First-principles data

2H-GaP, +1.6% (10-10) biaxial strain; DFT-PBE; hole effective mass (harmonic mean over directions) 0.223 m_e; strain-induced change in total energy 5.261 meV atom⁻¹; mean in-plane normal stress in the tension-positive convention 2.622 GPa [measured: unstrained GaP (phase not stated): hole mass = 0.6 m_e (4 K)]
Mn3Co2RuGe6 [Cmmm]; DFT-PBEsol; volume 14.5 Å^3/atom